Q: What does GGA-PBEsol give for Co2LaB2 (I4/mmm)?
A: The a-axis length is 3.557 angstrom, the unit-cell parameter c is 10.13 angstrom, the crystallographic density Dx is 7.209 g/cm^3, the average nearest-neighbor distance ⟨dNN⟩ is 2.182 angstrom, the shortest La–X distance (X in the first shell) is 3.027 angstrom and the largest La–ligand distance in the first coordination shell is 3.557 angstrom.
When Co2LaB2 (I4/mmm) is measured, a = 3.61, c = 10.2 Å (ThCr2Si2 type, polycrystal, powder X-ray diffraction).

Q: What does GGA-PBEsol give for hcp La?
A: The a-axis length is 3.658 angstrom, the unit-cell parameter c is 5.950 angstrom, the crystallographic density Dx is 6.689 g/cm^3 and the average nearest-neighbor distance ⟨dNN⟩ is 3.649 angstrom.
Experiment gives La (hexagonal, P63/mmc) a density of 6.145 g/cm³ (293 K).

Q: What does MACE-MPA-0+D3(BJ) (machine-learned potential) give for ZnCdSSe (P3m1)?
A: The volume is 24.1 Å³ per atom.

Q: What does r²SCAN give for rock-salt ScSb (+1% isotropic strain within the (110) plane)?
A: The minimum optical phonon frequency ω_min at the Γ point (imaginary modes negative) is 195.8 cm⁻¹, the EPC constant λ is 0.095 and the electronic mean free path ℓ at 300 K is 30.13 nm.